Calculated properties

Calculations on monoclinic NaSbO₂ (sodium metaantimonite) (No. 15) with DFT (r2SCAN) yield an E_f of -1.61 eV per atom.
With hybrid DFT (HSE06), we obtain for rhombohedral SnSi₃ (No. 166) (constrained to the GeSi₃ lattice) (remark: doubtful) a theoretical direct gap E_g,dir of 1.117 eV.